Calculated properties

Compound & Space group & Functional & Energy of formation [eV per atom] \\
\hline
BaSc2F8 & Amm2 & r²SCAN & -4.2 \\
Mn2Pd4InSn & R-3m, #166 & r²SCAN & -0.5 \\
AuCrS2 & R-3m, #166 & r²SCAN & -0.8 \\
RhIrSn2 & P-3m1, #164 & r²SCAN & -0.4 \\